{"formula": "isolated slab with 6 metal-atom layers built from bulk P42/nmc ZrO2 in the (110) orientation", "case": "indexed with a = 3.6 Å, b = 3.6 Å, c = 5.2 Å, O adatoms in a peroxo configuration, 2 per 26 Å² cell on each face", "xc": "r²SCAN+rVV10", "remark": "not checked against measurements", "surface stress along the 5.08 Å cell edge (tensile positive) [N/m]": 7.46, "tension-positive surface stress at right angles to the cell's 5.08 Å side [N/m]": 7.87, "absolute value of the shear surface stress τ_xy with x parallel to the 5.08 Å lattice vector [N/m]": 0.01}